Calculated properties

With B2GP-PLYP-D3(BJ)//ωB97X-D3(BJ), we obtain for the gas-phase dissociation TaCl4(OSiMe3) → TaCl3(OSiMe3) + Cl (remark: not checked against measurements) an energy required to break the bond at T = 0 K of 4.09 eV.
With HSE06 on r2SCAN geometries, we obtain for an O atom (bonded to 1 In and 3 Zn at 1.93 to 2.34 Å) in amorphous InGaZnO₄ cooled from the melt at 270 K/ps (sample 6, generated by quenching, no defect introduced) (remark: such values missed their lab check; a learned potential made the glass) a ¹⁷O quadrupole coupling constant (C_Q) of 2.70 MHz.
Calculations on a Si_3≡Si• defect near the interface of the HfO₂/SiO₂/Si(001) stack (0.6 Å into the Si from interface 4, the lower (001) face of Si against SiO2, total charge 0, reaction: Si-H + H2O → Si-OH + H2) with r2SCAN+rVV10 (remark: one path at one site in one model; an end point may not be fully relaxed; the products have a lower arrangement; not checked against measurements) yield an E_FS relative to isolated neutral passivated site + H₂O(g) of -0.16 eV.
With rev-vdW-DF2, we obtain for the reaction Ir(CH2CHCH2)2* → Ir(CH2CHCH2)(CH2CCH2)* + H* on Ir(111) (remark: this method puts whole depositions too far uphill) an energy change of the surface reaction, each species adsorbed on its own of -0.28 eV.
Calculations on the Ptᵢ defect in gallium nitride (GaN) (net magnetization 0 μB (q = +4), 1 μB (q = +3)) with HSE06 + one-dimensional multiphonon theory (remark: one charge is never the lowest (negative U); the carrier changes its orbital on the way; from an extrapolated curve; other routes probably dominate; depends on where the coupling is taken; such values missed their lab check badly, and real capture can be far faster) yield an electron trapping cross-section at 300 K, direct multiphonon mechanism, trap charge +4 before capture of 1.7e-23 cm², an electron trapping cross-section at 150 K, direct multiphonon mechanism, trap charge +4 before capture of 1.2e-24 cm², an electron trapping cross-section at 450 K, direct multiphonon mechanism, trap charge +4 before capture of 3.3e-22 cm², an electron trapping coefficient at 300 K via direct multiphonon emission, trap charge state +4 prior to capture of 4.3e-16 cm³/s and an E_a of the electron capture cross section around 300 K, defect initially in charge state +4 of 0.16 eV.
Calculations on the CH₃O-covered Si-terminated C49-TiSi₂(021) surface (cell axes a < c < b) (surface cell area 1.36 nm²) with rev-vdW-DF2 (remark: not checked against measurements; the surface itself rearranges) yield an adlayer energy of formation normalized per adsorbate, 8.8 adsorbates per nm², reference gases CH₄, H₂O and H₂ of 0.07 eV and an adlayer energy of formation normalized per adsorbate, 9.6 adsorbates per nm², reference gases CH₄, H₂O and H₂ of 0.15 eV.
Calculations on the gas-phase oxidative addition Ir(acac)(CO)2 + Si2H6 → Ir(SiH3)2(acac)(CO)2 (acac: acetylacetonate) with ωB97X-D3(BJ) yield a change in entropy from reactants to products at 298 K and 1 bar of -153.1 J/(mol K) and a change in zero-point energy on reaction of 4.3 kJ/mol.
With r2SCAN, we obtain for hydrogen solute at the Σ11[1-10](113) symmetrical tilt grain boundary in face-centered cubic aluminum (0.93 nm² per solute atom) (remark: only its sign was checked against measurements) a change in ideal work of separation per segregant atom, Rice-Wang thermodynamic model, segregant at its most favourable site on either fracture surface (negative if embrittling) of -0.56 eV and a work of separation with solute minus that without, per area (solute at the most stable site of either fracture surface) of -0.10 J/m^2.